crystal, space group, case, theory, remark, result
amorphous Al2O3 with 7.2 OH per nm², -, "reaction O-H* + Hf(NMe2)4 → O-Hf(NMe2)3* + HNMe2 (Hf(NMe2)4 = tetrakis(dimethylamido)hafnium) at a full inhibitor layer of aniline (bound by aniline + OH* → C6H6N* + H2O; 4.5 per nm²), 1.11 nm² cell, gas at 10 Pa", transition-state theory on rev-vdW-DF2//r2SCAN+rVV10, "not checked against measurements; from a constrained structure, not a true saddle; one patch of a glass that a learned potential made; the slab has a lower form; with estimated vibrations", "common logarithm of the forward reaction rate coefficient (per second, from the adsorbed state) at 250 °C -90.4"
"Si(100)-(2×1), with one H on each dimer atom", -, "reaction Si-H* + MoOCl4 → Si-(MoOCl4·H)*, 1.18 nm² cell", optB88-vdW//r2SCAN+rVV10, r2SCAN+rVV10 missed its lab check on barriers, ETS relative to the separated reactants -0.15 eV
(21-33) TB in hcp-Hf, -, -, DFT-r2SCAN, -, minimum Hf-Hf internuclear distance 2.91 Å
"dissociation of [Ga(OH)2(H2O)4]⁺ into [Ga(OH)3(H2O)2], H2O and H⁺ in water", -, -, DLPNO-CCSD(T)/CBS//B3LYP-D4 plus ωB97M-V/SMD solvation with no outer waters and a literature proton hydration energy, the same calculation in ωB97M-V/SMD missed its lab check; the method's mean absolute error on like measurements is 4.4 log units, "dissociation constant (pKa, 25 °C) -0.8"
clean Si(001)-2×1 with +1.5% in-plane biaxial strain, -, "reaction Ga (adatom) + Si (top layer) → Ga (top layer) + Si (adatom) (an adatom's exchange into the top layer), cell cross-section 2.44 nm² parallel to the surface", rev-vdW-DF2//r2SCAN+rVV10, not checked against measurements; a bare dimer is flat rather than buckled in some state; its electronic state is in doubt; on this stretched face a flat dimer may be lower, "activation barrier 1.32 eV; energy barrier of the reverse step 0.78 eV; overall activation energy, largest rise from any state to a later one 1.35 eV"
nickel monosilicide, No. 62, Si-site vacancy, PBEsol + dilute-defect thermodynamics, not checked against measurements, low-temperature effective formation energy at exact stoichiometry 1.55 eV
"nitrogen incorporated in place of oxygen in an amorphous oxide of In, Ga and Zn in the atomic ratio 5:1:6", -, "O site, d(O–Zn) = 1.94, 1.97, 2.03 Å and d(O–In) = 2.10 Å in the defect-free cell", HISS, "a learned potential made the glass; not checked against measurements, and a related check on crystals missed; a single hole may be bound too weakly; one site in one model", trap depth Ec − Et (+/0) 0.93 eV; trap depth Ec − Et (0/-) 0.82 eV; trap level Et − Ev (+/0) 2.09 eV; trap level Et − Ev (0/-) 2.20 eV
reduced-density amorphous InGaZnO4 (ρ = 5.24 g cm⁻³), -, metal with the most spin at an O vacancy holding one H (charge 0; with one electron trapped on metals), DFT-r2SCAN, not checked against measurements; a learned potential made the glass; this method's Ga and In couplings were 30 to 70% too small in two measured radicals; the isotropic part lacks core polarization; such forms are almost never the stable ones; some sites may ionize in a larger cell, isotropic ¹¹⁵In hyperfine coupling (mean over 8 sites where that is In) 4823 MHz; isotropic ¹¹⁵In HFCC (minimum over 8 sites with In as that atom) 2695 MHz; highest ¹¹⁵In Fermi contact hyperfine coupling over 8 sites where the metal in question is In 6834 MHz; scatter (1σ) of the isotropic ¹¹⁵In hyperfine coupling (over 8 sites where that is In) 1568 MHz
Rh(OH)(g) + e⁻ → Rh(g) + OH⁻(g), -, -, CCSD(T)//ωB97X-D3(BJ), not checked against measurements; a ground state's spin is unsure; an atom's spin-orbit lowering may be too small, thermodynamic threshold energy at 0 K 1.24 eV
"methyl-terminated amorphous SiO2 with residual OH (2.8 Si-CH3 and 1.4 OH per nm²), a model of SiOCH", -, "reaction O-[C4H12NSi]* + MoCl5 → O-MoCl4* + [C4H12NSi]Cl at a full inhibitor layer of bis(dimethylamino)dimethylsilane (bound by SiMe2(NMe2)2 + H* → SiC4H12N* + C2H7N; 0.7 per nm²), 1.45 nm² supercell, gas pressure 10 Pa", transition-state theory on rev-vdW-DF2//r2SCAN+rVV10, "not checked against measurements; one patch of a glass that a learned potential made; the adsorbed precursor is ionized, so this holds only at about one per cell; the slab may have a lower form; with estimated vibrations", "log10(r_net / s⁻¹) per site at 250 °C, competing reactions neglected -20.5; log10(r_net / s⁻¹) per site at 400 °C, competing reactions neglected -16.1; log10(r_net / s⁻¹) per site at 550 °C, competing reactions neglected -13.3"
gaseous Cu(PF3), -, name: (trifluorophosphine)copper, ωB97M-V//ωB97X-D3(BJ), not checked against measurements, IE_v 6.48 eV; adiabatic IE 6.35 eV; EA_vert 0.44 eV; adiabatic electron affinity 1.29 eV; anion VDE 1.61 eV
Ru(tmm)(CO)* → Ru(CO)* + tmm* on the Ru(10-11) surface, -, tmm: trimethylenemethane, harmonic transition-state theory on RPBE//rev-vdW-DF2, no saddle was found on the path, "lg(k_fwd/s⁻¹) at 200 °C 5.8; lg(k_fwd/s⁻¹) at 300 °C 7.3; lg(k_fwd/s⁻¹) at 400 °C 8.3; log10 of the reverse rate constant in s⁻¹ at 300 °C, per site at unit coverages 7.2"
gas-phase dissociative ionization e⁻ + ZrCpF → ZrF⁺ + Cp + 2 e⁻, -, -, PBE0-D3(BJ)//ωB97X-D3(BJ), not checked against measurements, thermodynamic threshold energy at 0 K 11.42 eV
clean Si(001)-(2×1) with one subsurface P atom just below the reaction site, -, "reaction AsH3(g) → AsH2* + H* (dissociative adsorption) at the two atoms of one dimer (bare Si and bare Si), cell cross-section 2.36 nm² parallel to the surface", r2SCAN+rVV10, not checked against measurements, E_rxn (product vs. separated reactants) -2.60 eV
self-adatom on Mo(321) precovered with 16.2 Si atoms nm⁻², -, 1.11 nm² of surface per periodic cell, rev-vdW-DF2, "the surface itself rearranges; the layer rearranges into a higher form than its reference, and a lower one may exist", Bader charge on the adsorbate (net) 0.10 e; adsorption-induced work function change -0.10 eV; highest unscaled harmonic adsorbate frequency ω_max 222 cm-1
unsupported (101) nanosheet comprising 12 cationic layers of orthorhombic Pca21-HfO2, -, "P ∥ c, 1×2 cell, 1 O²⁻ moved (P− face → P+ face) per 73 Å²", one-shot HSE06 on r2SCAN+rVV10 orbitals and geometries, not checked against measurements; the k-mesh can miss a band edge, depth of the bulk conduction band minimum below the vacuum level of the positive polar face 1.85 eV; electron affinity of the P− face measured from the bulk EC 1.03 eV